formula  case  theory  remark  shortest bond from adsorbate W to surface Ta [Å]
WOCl4/c-TaN(100), clean surface, distorted  coverage 0.65 × 10¹⁴ cm⁻², molecular state  rev-vdW-DF2  partly dissociated, with a bond stretched by over 18%; distant slab atoms move, so it may depend on the cell's size; the thin slab distorts; the surface is metastable, as it has a lower form  2.77